Formula & Space group & System & Method & Remark & Relative formation energy of In (most stable site = 0) under extreme Ni-rich conditions, at which a native defect forms at no energy cost [eV] & Relative formation energy of In (most stable site = 0) under extreme Si-rich conditions, at which a native defect forms at no energy cost [eV] & Relative formation energy of In (most stable site = 0) at chemical potentials midway between the two limits [eV] \\
\hline
nickel monosilicide & Pnma & $\mathrm{In_{Si}}$ & PBEsol & not checked against measurements & 0.00 & 0.19 & 0.00 \\